Calculations on orthorhombic Ga2STe2 (Imm2, No. 44) with HSE06 yield a calculated smallest valence-to-conduction band gap at the same k-point of 2.433 eV.

Measurements on unstrained AlN (2H wurtzite, P63mc) find a band gap of 6.3 eV (direct). Calculations on wurtzite AlN (P63mc) (+2% uniaxial strain along [0001], other dimensions held) with LDA (VWN) yield a calculated smallest valence-to-conduction band gap at the same k-point of 4.191 eV.

Calculations on orthorhombic BaMg2O3 (Immm, No. 71) ((010) in-plane biaxial strain of -0.75%) with PBEsol yield a calculated smallest valence-to-conduction band gap at the same k-point of 3.341 eV.

With PBEsol, we obtain for beta-Y2Si2O7 (ε_biax = +2% in the (001) plane, all other strains zero) a calculated smallest valence-to-conduction band gap at the same k-point of 4.628 eV.